Relaxed structures from a DFT study of a Ge vacancy near the interface of GeO2 on Ge(001)

They can include metastable forms and reference structures, such as a clean host or a free molecule. Learned potentials proposed many of the starting structures, and made any amorphous part.

A periodic cell (Ge123H6O63, charge +2), relaxed in r2SCAN:
192
Lattice="11.3532 0 0 0 11.3532 0 0.4811 -0.3806 28.5721" pbc="T T T"
O 7.782 2.637 0.12
Ge 8.771 4.077 0.095
O 5.239 4.576 0.15
O 5.826 0.636 0.559
O 3.164 2.699 0.803
O 8.82 8.192 0.76
Ge 7.305 7.289 0.943
Ge 4.049 9.236 0.953
Ge 2.115 7.479 1.135
H 0.122 5.307 1.172
O 8.003 5.559 1.195
Ge 9.867 9.569 1.177
Ge 7.145 1.516 1.353
Ge 2.116 1.417 1.465
Ge 4.263 3.924 1.473
Ge 10.595 4.142 1.613
Ge 0.275 8.422 2.527
Ge 8.646 11.243 2.539
Ge 2.92 5.613 2.622
Ge 5.736 8.339 2.613
Ge 3.263 10.968 2.665
Ge 0.396 2.489 2.848
Ge 5.822 2.75 2.936
Ge 8.897 5.299 2.898
Ge 10.174 7.07 4.031
Ge 7.222 9.803 3.981
Ge 10.099 1.18 4.093
Ge 4.462 6.857 4.094
Ge 1.595 9.83 4.076
Ge 4.458 1.173 4.184
Ge 1.636 4.146 4.16
Ge 7.284 4.104 4.285
Ge 0.16 5.569 5.53
Ge 3.025 8.348 5.481
Ge 8.687 8.432 5.461
Ge 8.742 2.632 5.591
Ge 3.051 2.685 5.568
Ge 5.841 5.534 5.634
Ge 0.161 11.164 5.561
Ge 5.904 11.152 5.586
Ge 1.577 1.279 6.941
Ge 1.619 6.949 6.947
Ge 7.297 7.004 6.931
Ge 4.434 9.75 6.947
Ge 7.309 1.225 7
Ge 4.459 4.074 7.024
Ge 10.138 4.117 6.962
Ge 10.092 9.772 6.977
Ge 0.201 2.701 8.409
Ge 5.89 2.658 8.43
Ge 3.02 5.524 8.419
Ge 8.696 5.556 8.36
Ge 0.183 8.351 8.396
Ge 5.869 8.372 8.407
Ge 3.011 11.205 8.354
Ge 8.713 11.188 8.459
Ge 4.418 1.254 9.801
Ge 10.144 1.282 9.833
Ge 1.606 4.106 9.847
Ge 7.298 4.14 9.789
Ge 10.107 6.941 9.812
Ge 4.457 6.952 9.824
Ge 1.614 9.786 9.782
Ge 7.261 9.787 9.855
Ge 8.73 2.755 11.228
Ge 3.04 8.399 11.247
Ge 0.221 11.192 11.248
Ge 5.8 -0.149 11.265
Ge 3.039 2.679 11.279
Ge 5.869 5.516 11.259
Ge 11.527 5.534 11.265
Ge 8.695 8.357 11.275
Ge 7.231 1.358 12.544
Ge 1.611 6.978 12.626
Ge 1.647 1.221 12.688
Ge 4.448 4.119 12.7
Ge 10.131 4.131 12.716
Ge 7.255 6.945 12.686
Ge 4.404 9.804 12.742
Ge 10.159 9.773 12.655
Ge 8.646 -0.072 13.886
Ge 0.242 2.658 14.088
Ge 5.884 2.695 14.13
Ge 2.996 5.565 14.091
Ge 8.705 5.583 14.147
Ge 5.808 8.339 14.14
Ge 0.258 8.364 14.133
Ge 3.011 -0.142 14.266
Ge 7.324 9.836 15.316
Ge 10.077 1.224 15.355
Ge 1.646 4.094 15.497
Ge 7.275 4.161 15.537
Ge 4.556 1.235 15.622
Ge 4.289 7.012 15.605
Ge 10.191 6.953 15.559
Ge 1.573 9.774 15.726
Ge 9.179 8.936 16.599
Ge 8.949 2.864 16.777
Ge 10.899 10.775 16.761
Ge 3.375 2.998 16.921
Ge 11.369 5.25 16.906
Ge 5.663 5.453 16.895
Ge 6.042 11.109 16.918
O 10.133 4.05 17.283
Ge 2.983 8.405 17.286
O 4.515 4.237 17.504
H 6.949 0.624 17.786
O 6.393 6.441 18.178
O 8.411 8.821 18.199
O 8.416 2.168 18.315
H 0.585 5.612 18.256
O 10.782 0.198 18.365
O 2.666 2.342 18.397
Ge 4.728 9.714 18.44
O 2.101 7.436 18.544
O 10.706 7.524 19.302
O 3.944 11.045 19.305
O 6.701 3.909 19.567
O 1.113 9.781 19.585
Ge 9.222 8.398 19.693
O 5.535 8.726 19.678
Ge 8.221 3.044 19.812
Ge 6.387 7.198 19.768
Ge 0.984 8.045 19.769
Ge 11.086 10.815 19.923
Ge 2.639 2.935 20.045
O 9.614 4.027 20.118
O 1.075 3.651 20.257
O 3.796 4.226 20.264
O 7.992 7.44 20.46
O 9.739 9.852 20.531
Ge 5.461 4.41 20.725
Ge 3.994 0.204 20.964
O 11.539 0.716 21.014
O 5.645 6.133 20.953
O 2.984 1.622 21.153
O 8.045 1.947 21.158
Ge 10.988 3.94 21.196
O 5.65 0.595 21.374
O 1.305 7.706 21.447
O 10.988 5.54 21.818
O 3.49 10.236 21.977
Ge 6.571 1.888 22.094
O 5.742 3.439 22.158
O 10.779 2.872 22.552
Ge 11.167 1.172 22.663
Ge 0.412 6.813 22.683
O 5.733 8.487 22.803
O 9.861 0.192 23.219
Ge 4.382 9.514 23.289
O 10.365 7.675 23.357
O 6.953 1.548 23.744
O 7.666 6.445 23.658
O 1.15 1.032 23.786
O 4.614 6.12 23.893
O 1.603 6.314 23.854
Ge 6.07 7.141 23.895
H 3.452 3.379 24.04
O 2.524 3.602 24.187
O 3.208 8.598 24.19
O 4.983 10.826 24.288
Ge 9.227 6.85 24.428
Ge 3.127 6.877 24.52
O 7.881 10.343 24.63
Ge 6.547 0.13 24.664
O 10.191 5.41 24.757
Ge 9.479 -0.259 24.872
Ge 1.62 2.297 24.911
O 10.599 9.85 25.347
O 5.971 7.842 25.515
O 11.465 2.932 25.563
H 9.428 0.905 25.842
O 8.827 7.741 25.892
O 2.695 1.524 26.063
Ge 10.844 4.49 26.083
O 3.037 6.567 26.244
O 6.459 0.762 26.296
O 1.779 10.114 26.435
Ge 7.266 8.033 26.651
Ge 11.549 9.443 26.733
O 11.772 7.718 26.782
O 9.362 4.205 27.018
Ge 2.667 0.105 27.073
O 0.75 5.088 27.146
Ge 1.662 6.599 27.361
O 4.25 10.791 27.423
Ge 5.985 -0.361 27.534
O 7.044 9.577 27.458
H 5.229 4.447 27.93
O 7.097 6.812 27.904
O 10.77 9.976 28.22
O 1.815 0.476 28.562

A periodic cell (Ge123H6O63, charge +2), relaxed in r2SCAN:
192
Lattice="11.3532 0 0 0 11.3532 0 0.4811 -0.3806 28.5721" pbc="T T T"
O 5.845 1.012 0.439
O 8.149 2.772 0.642
O 8.763 8.193 0.785
O 2.987 2.764 0.939
H 0.228 5.402 1.031
Ge 7.197 7.398 0.996
Ge 10.522 4.308 1.209
O 7.709 5.652 1.182
Ge 2.023 7.539 1.204
Ge 9.853 9.543 1.193
Ge 1.903 1.396 1.419
Ge 7.275 1.441 1.427
Ge 4.503 3.436 1.422
Ge 3.901 9.161 1.392
O 4.223 5.151 1.503
Ge 0.178 2.593 2.613
Ge 8.814 5.284 2.646
Ge 2.934 5.782 2.64
Ge 0.204 8.442 2.582
Ge 8.655 11.161 2.575
Ge 5.742 8.324 2.748
Ge 3.071 11.059 2.696
Ge 5.999 2.515 3.126
Ge 10.044 1.255 4.048
Ge 1.561 4.15 3.982
Ge 10.082 6.994 3.973
Ge 1.511 9.838 4.145
Ge 7.186 9.832 4.057
Ge 4.34 1.145 4.248
Ge 4.402 6.929 4.229
Ge 7.306 4.183 4.255
Ge 0.143 5.559 5.446
Ge 8.656 8.405 5.443
Ge 2.933 2.725 5.509
Ge 0.102 11.247 5.547
Ge 8.703 2.666 5.581
Ge 5.827 5.557 5.641
Ge 2.961 8.411 5.564
Ge 5.855 11.171 5.631
Ge 10.13 4.138 6.945
Ge 1.549 6.943 6.944
Ge 10.052 9.791 6.949
Ge 1.53 1.317 6.954
Ge 7.271 1.266 7.012
Ge 4.4 4.079 6.98
Ge 7.275 7.02 6.956
Ge 4.391 9.783 7.017
Ge 8.682 5.566 8.341
Ge 2.969 -0.101 8.366
Ge 0.159 2.724 8.407
Ge 5.831 2.682 8.406
Ge 2.978 5.53 8.386
Ge 5.845 8.383 8.418
Ge 11.488 8.37 8.366
Ge 8.674 11.199 8.43
Ge 4.388 1.282 9.817
Ge 10.106 1.29 9.827
Ge 1.578 4.117 9.849
Ge 7.265 4.154 9.771
Ge 4.419 6.949 9.816
Ge 10.07 6.959 9.812
Ge 1.574 9.798 9.771
Ge 7.236 9.807 9.863
Ge 8.689 2.76 11.197
Ge 5.836 5.52 11.233
Ge 11.495 5.55 11.235
Ge 3.01 8.409 11.211
Ge 0.189 11.201 11.22
Ge 5.773 -0.134 11.251
Ge 3.013 2.701 11.273
Ge 8.664 8.372 11.261
Ge 7.198 1.377 12.548
Ge 1.586 6.984 12.605
Ge 10.13 9.794 12.645
Ge 1.622 1.224 12.676
Ge 4.424 4.133 12.705
Ge 10.102 4.133 12.694
Ge 7.222 6.947 12.673
Ge 4.379 9.805 12.73
Ge 8.626 -0.054 13.859
Ge 11.57 2.659 14.045
Ge 5.851 2.706 14.122
Ge 2.968 5.581 14.059
Ge 8.673 5.584 14.107
Ge 5.78 8.342 14.117
Ge 0.238 8.376 14.088
Ge 2.99 -0.146 14.242
Ge 10.066 1.227 15.345
Ge 7.32 9.834 15.286
Ge 1.634 4.085 15.464
Ge 7.262 4.162 15.534
Ge 10.18 6.951 15.506
Ge 4.522 1.236 15.624
Ge 4.267 7 15.602
Ge 1.561 9.749 15.716
Ge 9.178 8.924 16.549
Ge 8.961 2.887 16.741
Ge 10.897 10.754 16.713
Ge 11.362 5.263 16.836
Ge 3.345 3 16.91
Ge 5.639 5.444 16.869
Ge 6.037 11.106 16.875
O 10.112 4.097 17.289
Ge 2.964 8.381 17.296
O 4.513 4.213 17.502
H 6.933 0.614 17.764
H 0.608 5.67 18.162
O 6.348 6.447 18.164
O 8.435 8.78 18.165
O 10.836 0.146 18.343
O 8.481 2.189 18.304
O 2.582 2.411 18.405
Ge 4.731 9.707 18.395
O 2.135 7.414 18.615
O 3.981 11.082 19.245
O 10.718 7.464 19.372
O 6.784 3.952 19.567
Ge 6.378 7.208 19.744
Ge 9.228 8.37 19.665
O 5.538 8.746 19.666
O 1.141 9.724 19.697
Ge 8.305 3.082 19.782
Ge 0.994 7.987 19.83
Ge 11.102 10.771 19.899
Ge 2.666 2.953 20.061
O 9.691 4.066 20.164
O 3.861 4.207 20.27
O 1.159 3.727 20.448
O 7.987 7.436 20.442
O 9.738 9.831 20.502
Ge 5.525 4.421 20.714
Ge 4.06 0.221 20.901
O 11.543 0.691 20.988
O 5.66 6.145 20.953
O 3.028 1.615 21.147
O 8.126 1.957 21.111
O 5.713 0.61 21.337
Ge 11.009 3.908 21.298
O 1.273 7.596 21.521
O 3.613 10.216 21.897
Ge 6.655 1.895 22.039
O 5.821 3.439 22.145
O 10.968 5.394 22.178
Ge 11.124 1.082 22.632
O 10.719 2.772 22.59
Ge 0.505 6.713 22.83
O 5.891 8.479 22.81
O 9.856 0.038 23.175
Ge 4.516 9.521 23.208
O 7.1 1.514 23.671
O 1.033 0.939 23.848
H 3.326 3.258 23.809
O 10.547 7.474 23.766
O 7.789 6.428 23.927
O 4.77 6.17 24.015
O 1.77 6.283 23.961
Ge 6.212 7.205 23.993
O 2.44 3.511 24.097
O 3.302 8.64 24.089
O 5.069 10.842 24.229
Ge 6.624 0.145 24.616
Ge 3.274 6.959 24.559
O 7.932 10.329 24.747
Ge 9.318 6.764 24.789
Ge 9.554 -0.3 24.867
Ge 1.599 2.218 24.898
O 10.709 9.848 25.365
O 9.927 5.257 25.522
O 6.051 8.062 25.535
O 11.546 2.89 25.741
H 9.562 0.914 25.778
O 2.747 1.405 25.95
O 8.881 7.846 26.115
O 6.477 0.856 26.22
O 3.231 6.873 26.313
Ge 11.129 4.421 26.466
O 1.877 9.942 26.548
Ge 7.277 8.194 26.746
Ge 11.581 9.382 26.777
O 11.786 7.644 26.88
Ge 2.688 0.047 27.029
O 1.252 5.077 27.087
Ge 1.859 6.716 27.386
Ge 6.019 -0.205 27.511
O 4.294 10.896 27.497
O 7.069 9.732 27.587
O 10.232 4.002 28.034
O 6.948 6.974 27.972
Ge 8.252 3.811 28.131
O 10.768 9.942 28.233
O 1.752 0.526 28.434
H 4.853 9.008 28.549

A periodic cell (Ge123H6O63, charge +1, net moment 1 μB), relaxed in r2SCAN:
192
Lattice="11.3532 0 0 0 11.3532 0 0.4811 -0.3806 28.5721" pbc="T T T"
O 7.786 2.625 0.118
Ge 8.779 4.061 0.109
O 5.248 4.561 0.123
O 5.832 0.616 0.579
O 8.808 8.201 0.731
O 3.156 2.708 0.771
Ge 7.317 7.27 0.917
Ge 2.046 7.444 1.144
H 0.105 5.331 1.169
O 8.006 5.558 1.193
Ge 9.848 9.579 1.185
Ge 3.947 9.195 1.264
Ge 7.149 1.513 1.371
Ge 2.084 1.461 1.453
Ge 4.265 3.929 1.455
Ge 10.592 4.159 1.63
Ge 0.247 8.452 2.536
Ge 8.65 11.261 2.535
Ge 2.945 5.608 2.606
Ge 5.815 8.299 2.641
Ge 3.186 11.064 2.727
Ge 0.395 2.51 2.862
Ge 5.819 2.769 2.916
Ge 8.9 5.309 2.919
Ge 7.235 9.841 4.008
Ge 10.097 1.197 4.106
Ge 4.439 6.876 4.113
Ge 10.168 7.078 4.053
Ge 1.57 9.832 4.116
Ge 4.473 1.213 4.218
Ge 1.631 4.175 4.167
Ge 7.275 4.117 4.29
Ge 0.158 5.574 5.537
Ge 3.017 8.367 5.498
Ge 8.692 8.455 5.466
Ge 8.735 2.649 5.588
Ge 3.047 2.712 5.569
Ge 5.848 5.555 5.634
Ge 0.152 11.194 5.579
Ge 5.895 11.175 5.596
Ge 7.3 7.027 6.944
Ge 7.314 1.242 7.015
Ge 1.581 1.306 6.956
Ge 4.457 4.096 7.032
Ge 10.131 4.126 6.976
Ge 1.612 6.958 6.966
Ge 4.431 9.768 6.969
Ge 10.094 9.789 7.002
Ge 0.198 2.717 8.409
Ge 5.891 2.676 8.421
Ge 3.019 5.536 8.417
Ge 8.693 5.568 8.353
Ge 0.184 8.364 8.394
Ge 5.871 8.389 8.406
Ge 3.012 11.227 8.353
Ge 8.713 11.208 8.458
Ge 4.421 1.274 9.807
Ge 10.146 1.297 9.845
Ge 7.299 4.153 9.796
Ge 4.46 6.961 9.83
Ge 10.105 6.95 9.819
Ge 1.614 9.803 9.789
Ge 1.606 4.119 9.857
Ge 7.264 9.803 9.865
Ge 0.224 -0.148 11.235
Ge 8.733 2.77 11.216
Ge 5.866 5.523 11.247
Ge 3.043 8.412 11.227
Ge 5.803 -0.134 11.251
Ge 3.043 2.696 11.267
Ge 11.521 5.545 11.252
Ge 8.695 8.369 11.261
Ge 7.229 1.378 12.543
Ge 1.612 6.989 12.618
Ge 1.648 1.239 12.685
Ge 4.447 4.132 12.706
Ge 10.132 4.139 12.719
Ge 7.258 6.948 12.681
Ge 4.407 9.814 12.738
Ge 10.154 9.792 12.651
Ge 8.649 -0.053 13.86
Ge 0.242 2.664 14.065
Ge 5.883 2.708 14.114
Ge 2.991 5.579 14.067
Ge 8.702 5.591 14.127
Ge 5.813 8.348 14.115
Ge 0.255 8.378 14.107
Ge 3.016 -0.131 14.241
Ge 7.34 9.841 15.293
Ge 10.079 1.231 15.352
Ge 1.653 4.094 15.485
Ge 7.283 4.162 15.539
Ge 10.199 6.954 15.541
Ge 4.556 1.243 15.616
Ge 4.301 7.01 15.594
Ge 1.577 9.781 15.71
Ge 9.192 8.937 16.567
Ge 10.908 10.771 16.732
Ge 8.962 2.873 16.761
Ge 3.38 3.003 16.896
Ge 11.373 5.252 16.871
Ge 5.662 5.448 16.868
Ge 6.053 11.11 16.885
O 10.137 4.061 17.304
Ge 2.992 8.412 17.25
O 4.518 4.237 17.507
H 6.952 0.618 17.769
H 0.601 5.641 18.21
O 6.41 6.409 18.174
O 8.421 8.828 18.175
O 8.441 2.158 18.308
O 10.796 0.19 18.351
O 2.659 2.359 18.386
Ge 4.742 9.71 18.399
O 2.12 7.457 18.541
O 10.719 7.533 19.31
O 3.972 11.045 19.285
O 6.707 3.876 19.571
O 1.129 9.793 19.635
Ge 6.395 7.193 19.742
Ge 9.225 8.406 19.668
O 5.53 8.713 19.655
Ge 8.233 3.019 19.802
Ge 1 8.053 19.759
Ge 11.084 10.818 19.909
Ge 2.649 2.937 20.03
O 9.615 4.01 20.142
O 1.096 3.664 20.294
O 3.807 4.222 20.284
O 7.997 7.451 20.444
O 9.735 9.858 20.52
Ge 5.478 4.404 20.721
Ge 4.004 0.198 20.939
O 11.511 0.728 21.01
O 5.676 6.125 20.951
O 2.993 1.614 21.135
O 8.053 1.929 21.162
Ge 10.993 3.932 21.207
O 5.65 0.579 21.406
O 1.325 7.674 21.436
O 10.965 5.526 21.851
O 3.5 10.23 21.959
Ge 6.579 1.88 22.096
O 5.758 3.434 22.163
O 10.797 2.872 22.578
Ge 11.163 1.168 22.663
Ge 0.432 6.797 22.673
O 5.755 8.478 22.789
O 9.848 0.205 23.238
Ge 4.395 9.501 23.261
O 10.406 7.666 23.389
O 7.695 6.435 23.665
O 1.149 1.001 23.787
O 6.947 1.532 23.755
O 1.629 6.282 23.84
O 4.64 6.108 23.888
Ge 6.095 7.132 23.878
H 3.469 3.312 24.031
O 2.56 3.553 24.247
O 3.217 8.582 24.155
O 4.984 10.789 24.3
Ge 9.257 6.833 24.44
Ge 3.147 6.864 24.498
Ge 6.536 0.115 24.673
O 7.885 10.342 24.675
O 10.213 5.389 24.78
Ge 9.482 -0.248 24.89
Ge 1.644 2.237 24.931
O 10.629 9.875 25.347
O 5.988 7.836 25.498
O 11.503 2.896 25.6
H 9.428 0.909 25.869
O 8.842 7.741 25.895
O 2.725 1.413 26.05
Ge 10.876 4.462 26.096
O 3.052 6.589 26.232
O 6.403 0.732 26.311
O 1.809 10.016 26.496
Ge 7.272 8.015 26.645
Ge 11.54 9.418 26.743
O 11.738 7.685 26.777
O 9.395 4.186 27.03
Ge 2.683 0.029 27.107
O 0.795 5.072 27.141
Ge 1.671 6.606 27.334
O 7.007 9.525 27.503
O 4.247 10.685 27.536
Ge 5.981 10.963 27.565
O 7.095 6.778 27.883
H 5.234 4.572 27.966
O 10.755 9.969 28.214
O 1.802 0.464 28.559

A periodic cell (Ge123H6O63), relaxed in r2SCAN:
192
Lattice="11.3532 0 0 0 11.3532 0 0.4811 -0.3806 28.5721" pbc="T T T"
O 7.916 2.315 0.043
O 7.47 5.179 0.152
O 8.858 8.075 0.572
O 5.758 0.598 0.666
O 3.072 2.735 0.819
Ge 7.539 6.871 0.95
H 11.307 5.396 1.081
Ge 1.948 7.429 1.186
Ge 9.785 9.454 1.205
Ge 7.158 1.446 1.389
Ge 4.229 3.974 1.356
Ge 1.907 1.569 1.454
Ge 10.3 4.384 1.63
Ge 3.817 9.174 1.622
Ge 5.908 8.219 2.53
Ge 2.934 5.625 2.616
Ge 0.189 8.454 2.628
Ge 8.592 11.176 2.569
Ge 0.186 2.701 2.794
Ge 5.85 2.869 2.838
Ge 3.047 11.215 2.787
Ge 8.709 5.723 2.889
Ge 7.155 9.812 4.044
Ge 10.023 1.251 4.066
Ge 1.562 4.221 4.145
Ge 4.359 7.008 4.095
Ge 4.483 1.326 4.184
Ge 7.266 4.275 4.226
Ge 10.174 7.108 4.209
Ge 1.495 9.889 4.172
Ge 8.666 2.743 5.534
Ge 3.011 2.786 5.537
Ge 2.956 8.44 5.546
Ge 8.67 8.519 5.532
Ge 11.438 -0.057 5.59
Ge 0.168 5.616 5.608
Ge 5.803 5.655 5.604
Ge 5.863 11.245 5.585
Ge 7.273 1.334 6.998
Ge 1.557 1.38 6.951
Ge 4.407 4.193 7.011
Ge 10.085 4.168 6.977
Ge 1.586 7.02 7.026
Ge 7.26 7.084 6.965
Ge 4.398 9.851 6.978
Ge 10.049 9.885 7.037
Ge 2.974 -0.056 8.364
Ge 0.164 2.778 8.414
Ge 5.845 2.762 8.405
Ge 8.655 5.618 8.365
Ge 11.494 8.441 8.418
Ge 5.837 8.462 8.418
Ge 8.667 -0.047 8.473
Ge 2.999 5.607 8.453
Ge 4.387 1.351 9.81
Ge 7.26 4.211 9.808
Ge 10.062 7.014 9.831
Ge 1.584 9.871 9.807
Ge 10.118 1.367 9.864
Ge 1.57 4.183 9.87
Ge 4.441 7.031 9.856
Ge 7.231 9.878 9.876
Ge 8.702 2.835 11.232
Ge 3.014 8.476 11.245
Ge 0.192 -0.085 11.254
Ge 5.769 -0.062 11.26
Ge 3.009 2.76 11.283
Ge 5.841 5.587 11.268
Ge 11.487 5.61 11.265
Ge 8.659 8.437 11.277
Ge 7.206 1.435 12.561
Ge 1.584 7.049 12.634
Ge 1.618 1.298 12.706
Ge 4.418 4.193 12.723
Ge 10.103 4.203 12.736
Ge 7.231 7.009 12.705
Ge 10.129 9.852 12.671
Ge 4.38 9.878 12.752
Ge 8.626 0.006 13.885
Ge 11.565 2.724 14.086
Ge 5.859 2.765 14.13
Ge 2.961 5.637 14.088
Ge 5.783 8.409 14.136
Ge 11.585 8.435 14.128
Ge 8.678 5.648 14.151
Ge 2.987 -0.077 14.262
Ge 7.322 9.894 15.314
Ge 10.058 1.287 15.384
Ge 1.629 4.146 15.509
Ge 4.533 1.297 15.629
Ge 7.264 4.208 15.563
Ge 10.178 7.009 15.562
Ge 4.272 7.064 15.618
Ge 1.559 9.827 15.741
Ge 9.174 8.99 16.591
Ge 8.941 2.922 16.805
Ge 10.89 10.819 16.759
Ge 6.032 -0.189 16.898
Ge 3.362 3.051 16.917
Ge 11.35 5.308 16.893
Ge 5.644 5.499 16.88
O 10.102 4.132 17.335
Ge 2.971 8.457 17.297
O 4.505 4.283 17.522
H 6.926 0.675 17.786
H 0.582 5.709 18.227
O 6.402 6.46 18.18
O 8.418 8.879 18.206
O 10.787 0.219 18.385
O 8.448 2.197 18.357
O 2.651 2.394 18.404
Ge 4.741 9.751 18.419
O 2.12 7.509 18.609
O 10.721 7.583 19.348
O 3.995 11.092 19.31
O 6.763 3.942 19.622
Ge 9.222 8.448 19.698
O 5.547 8.762 19.669
O 1.124 9.839 19.701
Ge 6.393 7.231 19.756
Ge 0.995 8.098 19.832
Ge 8.266 3.051 19.864
Ge 11.073 10.863 19.951
Ge 2.674 2.951 20.059
O 9.672 4.009 20.191
O 1.143 3.719 20.335
O 3.854 4.215 20.289
O 7.997 7.475 20.456
O 9.722 9.899 20.557
Ge 5.507 4.444 20.758
Ge 4.035 0.219 20.973
O 11.476 0.793 21.03
O 5.65 6.173 20.952
O 2.988 1.611 21.148
O 8.074 1.976 21.234
Ge 11.045 3.958 21.265
O 5.672 0.653 21.416
O 1.303 7.729 21.511
O 10.989 5.562 21.889
O 3.587 10.205 21.955
Ge 6.59 1.934 22.159
O 5.798 3.502 22.211
O 10.909 2.908 22.645
Ge 11.285 1.203 22.722
Ge 0.468 6.798 22.759
O 5.84 8.471 22.874
Ge 4.459 9.491 23.285
O 9.977 0.276 23.361
O 10.478 7.645 23.558
O 1.385 0.973 23.676
O 6.902 1.597 23.829
O 1.732 6.22 23.829
O 7.772 6.448 23.789
O 4.737 6.131 23.997
Ge 6.184 7.168 24.022
O 2.969 3.397 24.207
O 3.257 8.573 24.152
H 3.916 3.248 24.308
O 5.013 10.803 24.303
Ge 3.21 6.862 24.539
Ge 9.331 6.79 24.607
Ge 6.537 0.159 24.744
O 7.928 10.449 24.706
Ge 1.963 2.137 24.865
O 10.289 5.332 24.865
Ge 9.523 -0.167 24.996
O 0.475 2.857 25.432
O 10.602 9.896 25.46
O 6.075 7.913 25.612
H 9.472 0.985 25.978
O 2.932 1.237 26.025
Ge 11.04 4.29 26.054
O 8.877 7.628 26.093
O 3.062 6.63 26.269
O 6.286 0.757 26.373
O 1.833 9.937 26.548
O 9.662 3.572 26.841
O 11.726 7.643 26.762
Ge 7.316 8.028 26.836
Ge 11.547 9.38 26.811
Ge 2.748 -0.076 27.159
O 0.848 5.019 27.155
Ge 1.664 6.582 27.338
O 7.175 9.664 27.481
Ge 5.992 10.949 27.636
O 4.273 10.515 27.673
O 6.902 7.025 28.186
O 10.846 9.916 28.323
O 5.264 4.208 28.387
H 6.208 4.469 28.384
O 1.799 0.471 28.525
Ge 9.171 3.524 28.516
